{"compound": "wurtzite AlN", "space_group": "P63mc", "system": "Ca on Al's site next to Ti on Al's site, in its lowest form at each charge", "method": "DD-r2SCAN", "remark": "not checked against measurements", "relaxation volume (charge state +1, electron reservoir at the VBM) [Å³]": 14.7, "relaxation volume ΔV_rel of the +1 charge state, Fermi energy at the conduction band edge [Å³]": 21.7, "gradient of formation energy against tensile biaxial strain, (001) plane, charge +1, p-type limit (EF at VBM) [meV/%]": -266, "lowest slope of formation energy vs. tensile strain among defect orientations, uniaxial stress along [100], charge +1, Fermi level at the valence band maximum [meV/%]": -107, "max. dE_f/dε over orientations (uniaxial stress ∥ [100], tensile ε > 0, q = +1, EF = E_VBM) [meV/%]": -88}
{"compound": "cubic C", "space_group": "Fd-3m", "system": "Pd_C defect, lowest formation energy configuration for each q", "method": "HSE06", "relaxation volume (charge state +1, electron reservoir at the VBM) [Å³]": 12.0, "relaxation volume ΔV_rel of the +1 charge state, Fermi energy at the conduction band edge [Å³]": 12.8, "gradient of formation energy against tensile biaxial strain, (001) plane, charge +1, p-type limit (EF at VBM) [meV/%]": -618, "lowest slope of formation energy vs. tensile strain among defect orientations, uniaxial stress along [110], charge +1, Fermi level at the valence band maximum [meV/%]": -356, "max. dE_f/dε over orientations (uniaxial stress ∥ [110], tensile ε > 0, q = +1, EF = E_VBM) [meV/%]": -256}
{"compound": "monoclinic HfO2", "space_group": "P21/c", "system": "Fe_i defect, lowest formation energy configuration for each q", "method": "HSE06", "remark": "not checked against measurements", "relaxation volume (charge state +3, electron reservoir at the VBM) [Å³]": 7.8, "relaxation volume ΔV_rel of the +3 charge state, Fermi energy at the conduction band edge [Å³]": 8.0}
{"compound": "diamond cubic Si", "space_group": "Fd-3m", "system": "C on Si's site next to Zn on Si's site, in its lowest form at each charge", "method": "r2SCAN", "remark": "the spin is unsure", "defect relaxation volume for q = 0 [Å³]": -21.6, "formation energy sensitivity to equibiaxial tensile strain in the (001) plane for the defect with charge 0, ∂E_form/∂ε [meV/%]": 165, "lowest slope of formation energy vs. tensile strain among defect orientations, uniaxial stress along [110], charge 0 [meV/%]": 39, "highest slope of formation energy vs. tensile strain among defect orientations, uniaxial stress along [110], charge 0 [meV/%]": 116}
{"compound": "4H-SiC", "system": "As_Si–Ti_Si complex, lowest formation energy configuration for each q", "method": "r2SCAN", "remark": "not checked against measurements", "defect relaxation volume for q = 0 [Å³]": 9.1, "formation energy sensitivity to equibiaxial tensile strain in the (001) plane for the defect with charge 0, ∂E_form/∂ε [meV/%]": -276, "lowest slope of formation energy vs. tensile strain among defect orientations, uniaxial stress along [100], charge 0 [meV/%]": -126, "highest slope of formation energy vs. tensile strain among defect orientations, uniaxial stress along [100], charge 0 [meV/%]": -103}
{"compound": "alpha-quartz SiO2", "space_group": "P3221", "system": "Ga_Si–Ga_Si complex, lowest formation energy configuration for each q", "method": "HSE06", "remark": "not checked against measurements", "relaxation volume (charge state -1, electron reservoir at the VBM) [Å³]": 18.6, "relaxation volume ΔV_rel of the -1 charge state, Fermi energy at the conduction band edge [Å³]": 1.7}
{"compound": "ZnO", "system": "S_i defect, in the lowest-energy configuration along its migration path", "method": "HSE06", "remark": "a rival form or path lies close; not checked against measurements", "defect relaxation volume for q = 0 [Å³]": 18.3}
{"compound": "zinc-blende SiGe", "space_group": "F-43m", "system": "W on Si's site, an ordered alloy, in its lowest form at each charge", "method": "r2SCAN", "remark": "the same atoms are lower as another defect; the spin is unsure; not checked against measurements", "relaxation volume (charge state -1, electron reservoir at the VBM) [Å³]": 6.2, "relaxation volume ΔV_rel of the -1 charge state, Fermi energy at the conduction band edge [Å³]": 9.0, "biaxial strain coefficient of the defect formation energy ((001) plane, tensile positive), lowest value over all orientations, charge state -1, Fermi energy at the valence-band edge [meV/%]": -56, "maximum dE_f/dε over defect orientations for biaxial tensile strain in the (001) plane, q = -1, EF at the VBM [meV/%]": -15, "lowest slope of formation energy vs. tensile strain among defect orientations, uniaxial stress along [110], charge -1, Fermi level at the valence band maximum [meV/%]": -27, "max. dE_f/dε over orientations (uniaxial stress ∥ [110], tensile ε > 0, q = -1, EF = E_VBM) [meV/%]": -7}
{"compound": "rutile GeO2", "system": "Ir_Ge defect, lowest formation energy configuration for each q", "method": "HSE06", "remark": "not checked against measurements", "defect relaxation volume for q = 0 [Å³]": 4.4}
{"compound": "VSi2", "space_group": "P6222", "system": "S trapped at a vacancy of Si, S next to 5 V and 7 Si", "method": "r2SCAN", "remark": "rough, from a coarse k-mesh", "trace of the relaxation volume tensor [Å³]": -0.1}
{"compound": "ZrSiO4", "space_group": "I41/amd", "system": "interstitial N, in the lowest form on its migration path", "method": "PBEsol", "remark": "a rival form or path lies close; not checked against measurements", "relaxation volume (charge state -3, electron reservoir at the VBM) [Å³]": 5.7, "relaxation volume ΔV_rel of the -3 charge state, Fermi energy at the conduction band edge [Å³]": -6.7}
{"compound": "HfZrO4", "space_group": "Pc", "system": "Mg on Hf's site next to W on Hf's site, an ordered alloy, in its lowest form at each charge", "method": "DD-r2SCAN", "remark": "not checked against measurements", "relaxation volume (charge state -1, electron reservoir at the VBM) [Å³]": -2.9, "relaxation volume ΔV_rel of the -1 charge state, Fermi energy at the conduction band edge [Å³]": -5.0}